Simulation summary

Within HSE06, WNbZrSnS8 (space group P-1) (remark: without LO-TO splitting) is found to have a highest Γ-point phonon frequency of 365 cm-1.

Within GGA-PBEsol, V6Nb (space group R-3) (on the lattice of Ta6Nb) (remark: without LO-TO splitting) is found to have a highest Γ-point phonon frequency of 166 cm-1.

CaSnS2 (space group P4/mmm) (on the lattice of CaSnSe2) was studied in LDA (remark: without LO-TO splitting), where its highest Γ-point phonon frequency equals 182 cm-1.

TaRh (space group P21/m) was studied in SG4 (remark: without LO-TO splitting), where its highest Γ-point phonon frequency equals 214 cm-1.

Within HSE06, Sr2AsI (space group R-3m) (remark: without LO-TO splitting) is found to have a highest Γ-point phonon frequency of 152 cm-1.

barium strontium oxide (BaSr3O4) (space group Pm-3m) ((001) biaxial strain, ε = -2%) was studied in GGA-PBEsol (remark: without LO-TO splitting), where its highest Γ-point phonon frequency equals 317 cm-1.

intermetallic Nb5Ru (space group P4/mmm) was studied in HSEsol (remark: without LO-TO splitting), where its highest Γ-point phonon frequency equals 262 cm-1.

Within MACE-MPA-0 (machine-learned potential), Ag2CdGeSeSTe2 (space group Cm) (remark: without LO-TO splitting) is found to have a highest Γ-point phonon frequency of 281 cm-1.